{"compound": "Ti4Mn3Fe", "space_group": "I4/mmm", "system": "I4/mmm order with 42% unlike pairs", "method": "mBEEF", "remark": "doubtful: it includes the strain energy of another functional's geometry", "ΔEf [eV/atom]": -0.2}
{"compound": "Ac2O3", "space_group": "P-3m1", "system": "-1% biaxial strain in the (0001) plane", "method": "r2SCAN meta-GGA", "remark": "doubtful", "orientationally averaged effective hole mass (harmonic average) [m_e]": 1.231}
{"compound": "Bi₂HoIO₄", "space_group": "P4/mmm", "method": "DD-PBE0", "computed E_gap [eV]": 2.3}
{"compound": "AsBa₂F₂PRu₂", "space_group": "Imma", "system": "sheared by +3% between the [100] and [001] axes", "method": "HSE06 hybrid DFT", "computed E_gap [eV]": 0.0}